First-principles data

Al2Ga2PAs2Sb [Amm2], 1 + 1 superlattice / GGA-PBE / mean Al–neighbor distance (4 nearest neighbors) 2.514 angstrom
AlGaN2 [Pca2_1, #29], 2/2 SL / GGA-PBE / mean Al–neighbor distance (4 nearest neighbors) 1.908 angstrom
In2AlGaN4 [Pm, #6], 2/2 SL / GGA-PBEsol / mean Al–neighbor distance (4 nearest neighbors) 1.935 angstrom / mean Ga–neighbor distance (4 nearest neighbors) 1.979 angstrom
AlGaB4N6 [Pm, #6], 2/2 SL / r²SCAN / mean Al–neighbor distance (4 nearest neighbors) 1.798 angstrom / mean Ga–neighbor distance (4 nearest neighbors) 1.849 angstrom
AlInGaP2As [Pmm2, #25], 1/1 SL / GGA-PBE / mean Al–neighbor distance (4 nearest neighbors) 2.433 angstrom